Task: estimate the ωB97M-V//r²SCAN+rVV10 result for the reaction Hf* + DME(g) → Hf(DME)* (DME = 1,2-dimethoxyethane) at a top Hf atom (originally bonded to 6 F; already out on the surface, 6.3 Å from its lattice site) on fluorine-terminated m-HfO2(-111) with a F surface density of 18.3 nm⁻² (reconstructed surface, 1.31 nm² cell) (remark: not checked against measurements; includes a rearrangement of the surface; the surface has many rebuilt forms, and lower ones may exist; the surface is metastable, as it has a lower form).
Answer: ligand uptake energy (negative = exothermic) -2.65 eV